DFT results

Task: estimate the MACE-MPA-0 (machine-learned potential) result for tetragonal RbAlHf2O6 (space group P4/mmm, no. 123).
Answer: formation energy per atom -3.07 eV/atom